Computed values

We ran r2SCAN+rVV10//rev-vdW-DF2 on the reaction 2 Ni(iPr-dad)2(g) + 1/2 Si2Cl6(g) → Ni2Si(s) + 4 CH3CHCH2(g) + 4 CH3CN(g) + 4 C2H2(g) + 4 HCN(g) + 13/2 H2(g) + 3 HCl(g) (iPr-dad: 1,4-diisopropyl-1,4-diazabutadiene) (remark: this method missed its lab check, putting depositions too far uphill) and found that its reaction energy from total electronic energies is 26.89 eV, its Gibbs free energy change at 200 °C for gaseous reactants and products each at 1 bar is 6.37 eV, its Gibbs free energy change at 300 °C for gaseous reactants and products each at 1 bar is 2.73 eV and its Gibbs free energy change at 400 °C for gaseous reactants and products each at 1 bar is -0.91 eV.
We ran r2SCAN ΔSCF on r2SCAN+rVV10 geometries on an N atom (bonded to 3 H, and to Hf of the surface) of intact adsorbed NH3 on amorphous HfO₂ with a surface OH density of 6.7 nm⁻² (adsorbed at an areal density of 0.84/nm²) (remark: its lab check passed, but had no case like this; one small patch, and a learned potential made the glass) and found that its N 1s core ionization energy (relative to the vacuum level of the surface with no adsorbate, calibrated using one experimental peak) is 405.18 eV.
When the etch step (*O)2SiF2 + MeOH(g) → (*O)SiF2(OCH3) + *OH (MeOH breaking the Si-O back bond; once the site has reacted with 1 HF) on amorphous SiO2 with 4.1 OH per nm² (at the Si that starts bonded to F at 1.57, F at 1.58, O at 1.59 and O at 1.61 Å, whose 1.61 Å bond breaks, 1.45 nm² cell) is calculated with r2SCAN+rVV10 (remark: one patch of a glass that a learned potential made; one site of one small amorphous model; the surface is metastable, as it has a lower form), the interatomic distance between the newly bonded Si and O atoms in the product is 1.61 Å and the interatomic distance between the newly bonded O and H atoms in the product is 0.97 Å.
We ran r2SCAN+rVV10 on P21/c Hf₀.₅Zr₀.₅O₂ with 25% of the cations replaced by Ti (zero external stress, random alloy modelled by one Hf₁₂Zr₁₂Ti₈O₆₄ SQS) and found that its average Z*_Born(Ti) is 5.13 e, its average Z*_Born(Hf) is 5.29 e, its average Z*_Born(Zr) is 5.36 e and its average Z*_Born(O) is -2.64 e.
We ran r2SCAN+rVV10 on one Au atom on a free-standing trigonal-prismatic (1H) MoSe₂ monolayer with two adjacent Se top-bottom pairs missing (remark: not checked against measurements) and found that its trans-sheet penetration energy barrier measured from the as-landed position is 2.33 eV.
When R3m-phase InGaZnO₄ doped on the Zn site at Hf/(Hf + Zn) = 25 at.% (3.1×10²¹ Hf atoms/cm³) (Ga and Zn on separate crystal planes, periodically arranged neutral dopants, cell fixed to the undoped r2SCAN one, spin-orbit interaction omitted) is calculated with LAK on r2SCAN geometries (remark: the same calculation in HSE06 missed its lab check), the calculated Δ(EC − EV) of the pristine host with the same density n of jellium-compensated electrons is 0.035 eV, the increase in the absorption threshold energy on adding the same number of electrons to the undoped host in jellium is 2.733 eV, the electron optical mass in the jellium-doped pure host at equal carrier density is 0.771 m₀ and the bare plasma energy of the jellium-doped host at the same electron density is 3.31 eV.
We ran transition-state theory on r2SCAN+rVV10 on the reaction SiH2Cl2(g) → SiHCl2* + H* (dissociative adsorption) at the two atoms of one dimer (bare Si and bare Si) on clean Si(001)-2×1, with one Sb atom in the nearest like top site that isn't bonded to the site (2.36 nm² cell) (remark: this method missed its lab check on barriers) and found that its common logarithm of the rate constant in s⁻¹ for the adsorbed reactant to cross the barrier at 800 °C is 11.2 and its common logarithm of the rate constant in s⁻¹ for the adsorbed reactant to cross the barrier at 1000 °C is 11.3.
We ran r2SCAN+rVV10 on wurtzite Zn₀.₆₇Mg₀.₃₃O doped with Hf (4.17% of cation sites), charge-compensated by cation vacancies (4.17% of cation sites) (zero external stress, random alloy modelled by one Zn₂₈Mg₁₆Hf₂O₄₈ SQS) and found that its average Born dynamical charge of Zn transverse to the c axis is 2.01 e, its mean BEC of Zn along c is 2.06 e, its average Born dynamical charge of Mg transverse to the c axis is 1.89 e, its mean BEC of Mg along c is 2.04 e, its average Born dynamical charge of Hf transverse to the c axis is 3.77 e and its mean BEC of Hf along c is 4.62 e.
We ran r2SCAN ΔSCF on r2SCAN+rVV10 geometries on a surface Ru atom (bonded to 6 Al and 4 Ru, and to Ga of the adsorbate; level with the adsorbate-free surface's top heavy atom) beside reacted GaCl3 (split into ClGa (on Ru) and 2 × Cl (on Al and Ru)) on RuAl(110) (clean surface) (adsorbed at an areal density of 1.00/nm²) (remark: its lab check passed, but had no case like this; other products may be lower) and found that its Ru 3d5/2 chemical shift referenced to the substrate's own Ru 3d5/2 line is 0.01 eV, its initial-state component of the Ru 3d5/2 binding energy shift with respect to the substrate line is 0.03 eV and its final-state (screening) contribution to the Ru 3d5/2 binding energy shift from the substrate line is -0.02 eV.
We ran HSE06 on r2SCAN geometries on an O atom (bonded to 2 In and 1 Ga; to 3 In and 1 Ga without the defect; 2.84 Å from the defect) at an O vacancy holding one H (charge +1; as H on metal; the missing O was bonded to 1 In, 1 Ga and 1 Zn; nearest metals Ga at 1.8 Å, Zn at 1.9 Å, In at 2.2 Å, In at 3.5 Å and Ga at 3.5 Å) in amorphous oxide with a metal composition of In:Ga:Zn = 2:1:2 (remark: such values missed their lab check; a learned potential made the glass) and found that its oxygen-17 quadrupolar coupling C_Q is 3.48 MHz.
We ran HSE06+rVV10 on r2SCAN+rVV10 geometries on Fe single atom on pristine 1T-phase PtS₂ monolayer, free-standing (adsorption site, 48-atom periodic sheet) (remark: the spin state depends on the k-mesh) and found that its HOMO energy referenced to vacuum at the atom-bearing face is -5.20 eV and its E_LUMO − E_vac (atom side) is -4.48 eV.
We ran rev-vdW-DF2 on the reaction Mo(NH3)Cl2* → Mo(NH2)Cl2* + H* on Mo/N-terminated β-Mo2N(001) (remark: a much lower path may exist) and found that its length of the breaking N-H bond in the transition state is 1.34 Å, its ν_imag of the transition state (magnitude, slab frozen) is 1152 cm^-1, its net Bader charge of the adsorbate at the transition state is -0.78 e and its zero-point vibrational energy correction to the forward reaction barrier is -0.19 eV.
We ran a collision-limit estimate on CCSD(T)//PBE0-D3(BJ) on the gas-phase reaction WCl5(NH2Me) → WCl5 + MeNH2 (remark: not checked against measurements; spin-orbit coupling is treated only roughly) and found that its upper limit of log10 k∞ (k∞ in s⁻¹) at 200 °C is 3.6, its upper limit of log10 k∞ (k∞ in s⁻¹) at 300 °C is 6.1 and its upper limit of log10 k∞ (k∞ in s⁻¹) at 400 °C is 7.9.
We ran optB88-vdW//rev-vdW-DF2 on the reaction Ta((CH3)3CN)(N(CH3)2)* → Ta((CH3)3CN)* + N(CH3)2* on Al-terminated Al3Ta(110) (remark: this method puts whole depositions too far uphill) and found that its reaction energy with each species adsorbed separately is 0.66 eV.
We ran B3LYP-D4/C-PCM with no outer waters on Mg(C₆H₅O₇)(H₂O)₃⁻ (aq) (octahedral, singlet, ligand bound by 1 alcohol OH and 2 carboxyl O, protonated at coordinated alcohol O; ligand, in any protonation state: citrate) and found that its length of the shortest bond between Mg and a carboxyl O of the ligand is 2.034 Å, its maximum Mg–O(carboxyl) bond distance is 2.055 Å, its bond length from Mg to the ligand's alcohol OH is 2.086 Å, its r_min(Mg–O_water) is 2.081 Å and its greatest magnesium–oxygen bond length to an aqua ligand is 2.110 Å.
We ran ωB97M-V//ωB97X-D3(BJ) on the gas-phase dissociation SbH2Ph⁺ → SbHPh⁺ + H (remark: not checked against measurements) and found that its energy of dissociation at 0 K is 1.80 eV.
We ran r2SCAN+rVV10 on the reaction Si-Si + H2 → Si-H + H-Si of one molecule with one Si-Si bond in amorphous Si₄₀C₄₄H₆₀ (SiC:H, [H] = 42 at.%) (at one 2.29 Å bond picked for a low transition state, with the attacked Si bonded to 2 C and 2 Si, and the leaving Si to 1 H, 2 C and 1 Si at angles of 94°, 107° and 116° to the bond) (remark: this method missed its lab check on reaction energies; the glass is a bond-switching model; other bonds change too) and found that its net reaction energy E_rxn (reference: molecule in vacuum and empty glass matrix, negative values favorable) is 0.05 eV.
We ran rev-vdW-DF2 on CH₂CC* + O* → CHCC* + OH* on Ru(0001) (remark: this method missed its lab check) and found that its reaction barrier referenced to the separately adsorbed reactants is 1.73 eV.
When an O atom (bonded to 1 In, 1 Ga and 1 Zn; 2.56 Å from the defect) at an O vacancy holding one H (charge -1; as H on metal; the missing O was bonded to 2 In, 1 Ga and 1 Zn; nearest metals Zn at 1.7 Å, Ga at 1.7 Å, In at 2.0 Å, In at 2.3 Å and Zn at 3.2 Å) in amorphous InGaZnO4 (cooled at 3 K/ps) is calculated with r²SCAN (remark: such values missed their lab check; a learned potential made the glass; it may ionize in a larger cell; metals trap two of the electrons, and in HSE06 such forms are almost never as stable as charge +1), the oxygen-17 quadrupolar coupling C_Q is 4.89 MHz and the EFG asymmetry parameter η is 0.64.
When aqueous [Ni(C3H2O4)(OH)(H2O)3]⁻ (octahedral, triplet, ligand bound by 2 carboxyl O; ligand, in any protonation state: malonate) is calculated with ωB97M-V/SMD//B3LYP-D4 with 12 explicit outer waters, the net intrinsic atomic orbital charge of the outer-sphere water molecules is -0.30 e.
When an In atom (bonded to 5 O at 2.06 to 2.19 Å) in amorphous oxide with a metal composition of In:Ga:Zn = 2:1:1 (quenched sample no. 2, free of defects) is calculated with HSE06 on r2SCAN geometries (remark: such values missed their lab check, which had only other elements; a learned potential made the glass), the indium-115 quadrupolar coupling C_Q is -195 MHz.
We ran PBEsol ΔSCF on HSE06 geometries on an O atom (bonded to 1 Si at 1.68 Å, 1 Zr at 2.06 Å and 1 Hf at 2.26 Å; 2.1 Å from the defect's centre; 0.1 Å into the amorphous SiO2 from the interface) at an O vacancy (charge -1; spin moment 1 μB; 0.3 Å into the orthorhombic Hf0.5Zr0.5O2 from the interface) in a stack of o-Hf₀.₅Zr₀.₅O₂(100) on a-SiO₂ (remark: atoms' shifts narrowly missed their lab check; one small model of the interface; the alloy is an ordered stand-in; the mean of any spin-split line) and found that its XPS binding-energy shift of O 1s from the same atom's defect-free value is -0.81 eV.
When the reaction [C6H5N]H* + RuO4 → [C6H5N]ORuO2(OH)* at a full inhibitor layer of aniline (bound by aniline → C6H6N* + ½ H2; 5.4 per nm²), less one molecule per cell, on bare Cu(111) (1.48 nm² cell) is calculated with rev-vdW-DF2//r2SCAN+rVV10 (remark: not checked against measurements), the transition-state energy referenced to the reactants at infinite separation is 0.30 eV and the energy of the adsorbed products relative to the separated reactants is -1.44 eV.
When gaseous CHF2O (name: difluoromethoxy radical) is calculated with ωB97M-V//ωB97X-D3(BJ), the EA (adiabatic) is 3.68 eV.